Calculated properties

| Formula | Case | Theory | Remark | Result |
|---|---|---|---|---|
| a-SiO$_{2}$ with an OH site density of 4.1 sites/nm² | reaction [C4H6O2]H* + RuO4 → [C4H6O2]ORuO2(OH)* at a full inhibitor layer of butanoic acid (bound by nPrCOOH + OH* → C4H7O2* + H2O; 3.4 per nm²), 1.45 nm² cell, gas at 10 Pa | transition-state theory on r2SCAN+rVV10 | not checked against measurements; one patch of a glass that a learned potential made; the slab has a lower form; with estimated vibrations | log10 of the site-normalized net reaction rate in s⁻¹ at 150 °C, with competing channels neglected -5.1; log10 of the site-normalized net reaction rate in s⁻¹ at 250 °C, with competing channels neglected -3.9; log10 of the site-normalized net reaction rate in s⁻¹ at 350 °C, with competing channels neglected -3.1 |
| a-Si$_{3}$N$_{4}$ surface bearing 4.3 NH$_{2}$ groups and 4.3 NH groups per nm² | reaction N-H* + HfCp2Me2 → N-Hf(C5H5)Me2* + CpH (HfCp2Me2 = bis(cyclopentadienyl)dimethylhafnium), 1.16 nm² cell, gas at 10 Pa | transition-state theory on optB88-vdW//r2SCAN+rVV10 | r2SCAN+rVV10 missed its lab check on sticking probabilities; an approximate top, which may be no true saddle; its edge-sharing tetrahedra may be unusually reactive; one patch of a glass that a learned potential made; the slab has a lower form; with estimated vibrations | log10 of the site-normalized net reaction rate in s⁻¹ at 150 °C, with competing channels neglected -12.7; log10 of the site-normalized net reaction rate in s⁻¹ at 250 °C, with competing channels neglected -10.7; log10 of the site-normalized net reaction rate in s⁻¹ at 350 °C, with competing channels neglected -9.3; log10 of the site-normalized net reaction rate in s⁻¹ at 450 °C, with competing channels neglected -8.2 |
| bare W(110) | reaction Zr(NMe2)4 → C8H23N4Zr* + H* (by C-H scission; Zr(NMe2)4 = tetrakis(dimethylamido)zirconium) at a full inhibitor layer of acetylacetone (enol) (bound by Hacac → C5H7O2* + ½ H2; 2.7 per nm²), less one molecule per cell,, 1.48 nm² cell, gas at 10 Pa | transition-state theory on optB88-vdW//r2SCAN+rVV10 | not checked against measurements; assumes that the H is carried off; with estimated vibrations | log10 of the site-normalized net reaction rate in s⁻¹ at 150 °C, with competing channels neglected -0.1; log10 of the site-normalized net reaction rate in s⁻¹ at 250 °C, with competing channels neglected -1.4; log10 of the site-normalized net reaction rate in s⁻¹ at 350 °C, with competing channels neglected -2.3 |
| pristine Ru(0001) | reaction HfI4 → HfI4* (between the inhibitors) at a full inhibitor layer of ethanol (bound by EtOH → C2H5O* + ½ H2; 5.7 per nm²), less one molecule per cell,, 1.57 nm² cell, gas at 10 Pa | transition-state theory on rev-vdW-DF2//r2SCAN+rVV10 | not checked against measurements; from a constrained structure, not a true saddle; the inhibitors move aside, over an unknown barrier; the top may be a constrained point on the way into the layer; with estimated vibrations | log10 of the site-normalized net reaction rate in s⁻¹ at 150 °C, with competing channels neglected 1.0; log10 of the site-normalized net reaction rate in s⁻¹ at 250 °C, with competing channels neglected 0.4; log10 of the site-normalized net reaction rate in s⁻¹ at 350 °C, with competing channels neglected 0.0 |
| a-Al$_{2}$O$_{3}$ with an OH site density of 7.2 sites/nm² | reaction O-H* + Hf(MeCp)2Me(OMe) → O-Hf(MeCp)2Me* + MeOH (Hf(MeCp)2Me(OMe) = methoxo(methyl)bis(methylcyclopentadienyl)hafnium), 2.22 nm² cell, gas at 10 Pa | transition-state theory on rev-vdW-DF2//r2SCAN+rVV10 | this method missed its lab check on sticking probabilities; a lower path may exist; includes a rearrangement of the surface; one patch of a glass that a learned potential made; the slab has a lower form; with estimated vibrations | log10 of the site-normalized net reaction rate in s⁻¹ at 150 °C, with competing channels neglected 0.5; log10 of the site-normalized net reaction rate in s⁻¹ at 250 °C, with competing channels neglected -0.5; log10 of the site-normalized net reaction rate in s⁻¹ at 350 °C, with competing channels neglected -1.1; log10 of the site-normalized net reaction rate in s⁻¹ at 450 °C, with competing channels neglected -1.6 |